Computed values

rhombohedral cadmium bromide (CdBr2) (No. 166) | r2SCAN+D4 | V/N 29.3 A^3/atom
rhombohedral HfTiNi3W (No. 160) | r2SCAN | V/N 14.1 A^3/atom